| Crystal | Symmetry | System | Theory | Remark | Energy of formation [eV] |
|---|---|---|---|---|---|
| La₃FeGa₃Ge₂ | P31m | neutral Ga-on-Ge antisite defect, 27-atom supercell, elemental reference states | r2SCAN | doubtful: the cells may be in different spin or electronic states, so their differences needn't come from the stated change | 0.56 |
| Hf3ZrS4Se4 | P2/m | neutral Hf vacancy (site 2 of 3), 24-atom cell, from the pure elements | TM | doubtful: it includes the strain energy of another functional's geometry | 6.61 |
| LaYPd₆ | P4/mmm | neutral Y-on-Pd antisite defect (next to 8 Pd and 4 Y), 32-atom supercell, elemental reference states | LAK | doubtful: it includes the strain energy of another functional's geometry | 1.67 |
| CsZn4P2As | P4/mmm | neutral P vacancy, 32-atom cell, from the pure elements | r2SCAN+D3(BJ) | doubtful | 2.48 |
| Sr₂AuAl₇ | P4mm | neutral Al vacancy defect (site 4 of 5), 40-atom supercell, elemental reference states | r2SCAN | - | 1.66 |
| Cd4Zn4SSe7 | P3m1 | neutral F interstitial, 48-atom cell, from the pure elements | SevenNet-l3i5 (machine-learned potential) | - | -1.99 |
| Ti₂NbRh₃ | P4/mmm | neutral Nb vacancy defect, 24-atom supercell, elemental reference states | PBEsol | - | 2.36 |
| Y6As2Sb3Bi | P-1 | neutral Y vacancy (next to 2 As, 1 Bi and 3 Sb), 36-atom cell, from the pure elements | r2SCAN | - | 5.38 |
| CuInGa4O8 | F-43m | neutral In-on-Ga antisite, 28-atom cell, from the pure elements | OFR2 | doubtful: it includes the strain energy of another functional's geometry | 1.07 |
| RbBaHgBi | F-43m | neutral Hg-on-Ba antisite defect, 32-atom supercell, elemental reference states | SevenNet-0 (machine-learned potential) | - | 1.96 |
| Hf2Pt9Ga | P4/mmm | neutral Ga-on-Pt antisite (site 3 of 4), 24-atom cell, from the pure elements | PET-OMat-S (machine-learned potential) | - | 1.08 |
| Rh₈Al | I4/mmm | neutral Rh vacancy defect (next to 1 Al and 11 Rh), Rh-rich case, periodic cell with 27 atoms | HSE06 | doubtful: it includes the strain energy of another functional's geometry | 1.96 |
| Ga6AlN7 | Cm | neutral N vacancy (site 3 of 7), 28-atom cell, from the pure elements | r2SCAN+D3(BJ) | - | 4.70 |
| HfSn₃S₄Se₄ | P3m1 | neutral Sn vacancy defect (site 1 of 3), 36-atom supercell, elemental reference states | HSE06+D3(BJ) | doubtful: it includes the strain energy of another functional's geometry | 2.20 |
| Pd2Ni2AgIn5 | P3m1 | neutral In vacancy (site 4 of 5), 30-atom cell, from the pure elements | HSE06 | doubtful: it includes the strain energy of another functional's geometry | 2.06 |
| MoIrSi | Pnma | neutral Ir vacancy defect, 24-atom supercell, elemental reference states | r2SCAN-L | doubtful: it includes the strain energy of another functional's geometry | 1.87 |
| ZrIn₆ | Fm-3m | neutral In-on-Zr antisite defect, In-rich case, periodic cell with 28 atoms | HSE06 | doubtful: it includes the strain energy of another functional's geometry | 1.28 |
| Zr₃NbC₄ | Cmmm | neutral Zr vacancy defect (site 1 of 2), 32-atom supercell, elemental reference states | MS-B86bl | doubtful: it includes the strain energy of another functional's geometry | 7.61 |
| Sc₃InAl₃N₇ | Cm | neutral O interstitial, 42-atom supercell, elemental reference states | SevenNet-l3i5+D3(BJ) (machine-learned potential) | - | 0.06 |
| ordered Sr₀.₇₅Ca₀.₂₅Rh₂ | Cm | neutral Sr vacancy defect (next to 12 Rh and 4 Sr), 36-atom supercell, elemental reference states | r2SCAN | - | 2.70 |
| MgRh₂In | P4/mmm | neutral In vacancy defect, 32-atom supercell, elemental reference states | HSE06 | doubtful: it includes the strain energy of another functional's geometry | 4.56 |
| strontium metatantalate | P4/mmm | neutral Sr interstitial, 36-atom supercell, elemental reference states | r2SCAN | - | -2.62 |
| Sr₂Zn₄GaSn₃ | P-4m2 | neutral B interstitial, 30-atom supercell, elemental reference states | r2SCAN | doubtful: it includes the strain energy of another functional's geometry | 2.74 |
| Sr3OsO6 | P-1 | neutral Sr vacancy (5-fold site), 30-atom cell, from the pure elements | HSE06 | doubtful: it includes the strain energy of another functional's geometry | 5.65 |
| ScAsTe | P4/nmm | neutral Te vacancy defect, 24-atom supercell, elemental reference states | PBEsol | - | 1.66 |
| TiIrO4 | Pmn21 | neutral Ti-on-Ir antisite, 48-atom cell, from the pure elements | r2SCAN | doubtful | -7.09 |
| W₄MoGe₅Si₅ | Cm | neutral Si vacancy defect (site 3 of 5), 30-atom supercell, elemental reference states | PBEsol | - | 2.38 |
| CaLa2SbN | P4/mmm | neutral La-on-Ca antisite, 40-atom cell, from the pure elements | r2SCAN | - | -0.22 |
| TiRh₄Zn₂Ga | P4/mmm | neutral Zn vacancy defect (site 2 of 2), 32-atom supercell, elemental reference states | PET-OMat-S (machine-learned potential) | - | 2.33 |
| Nb₄VC₂N₃ | Amm2 | neutral Nb vacancy defect (site 2 of 4), 50-atom supercell, elemental reference states | r2SCAN | - | 3.04 |
| rubidium hexafluorobismuthate | R-3 | neutral O interstitial, 24-atom supercell, elemental reference states | HSE06 | - | 2.38 |
| MgAu₆Zn₅ | C2/m | neutral C interstitial, 24-atom supercell, elemental reference states | PBEsol | - | 3.80 |